When stishovite (SiO₂) (No. 136) is calculated with AM05, the total energy with respect to the P6222 structure is -0.66 meV per atom.